Calculated properties

Crystal & Space group & Theory & Bulk elastic modulus [GPa] \\
\hline
CuPtHfSi₂ & I4̄m2 & MACE-MPA-0 (machine-learned potential) & 181 \\
ordered LiMgAl₀.₅Ga₀.₅O₃ & C2 & MACE-MPA-0 (machine-learned potential) & 147 \\
Na4Ag2Br5Cl & Cmmm & PBEsol & 28 \\
Cd₂Cu₂Ba₃As₄ & P3̄m1 & PBEsol & 56 \\
PtIrSi & F4̄3m & vdW-DF3-opt2 & 245 \\
W₂VN₃ & R32 & PBEsol & 395 \\
CuPd₂Sc & P4/mmm & PBEsol & 157 \\
Cu4SiGeTe6 & Cm & PET-OMat-S (machine-learned potential) & 51 \\
RhYC₂ & Amm2 & MACE-MPA-0 (machine-learned potential) & 158 \\
AlPt₃Hf₂ & R3̄m & HSE06 & 213 \\
Al₂B₄AsP₅ & Cm & PET-OMat-S (machine-learned potential) & 111 \\
Cd₃GeN & Pm3̄m & PBEsol & 83 \\
Cu₃La₂Ge & Pmm2 & PET-MAD-S 1.6 (machine-learned potential) & 76 \\
ordered In₀.₈Al₀.₂P & R3m & PET-OMAD-S (machine-learned potential) & 69 \\
InGaAg₂Sr & Imm2 & PBEsol & 60 \\
Co₂FeVTa₂ & C2/m & PET-OMat-S (machine-learned potential) & 203 \\